Ni5Te3 (102) [Pmmn, #59], spin polarization neglected; r2SCAN; surface energy 0.40 J/m²